{"formula": "tetragonal Ca2Ti2O5", "sg": "P4/mmm, #123", "xc": "DFT (LDA)", "volume [Å³/atom]": 11.5}